DFT results

With HSE06, we obtain for MnIn2Ti2S6 in C2/m a computed Eg of 0.17 eV.

With HSE06, we obtain for CsNaAg2I4 in I222 a computed smallest valence-to-conduction band separation at the same k-point of 3.95 eV, a computed band-gap energy (incl. SOC) of 3.03 eV and a computed Eg^dir (with SOC) of 3.70 eV.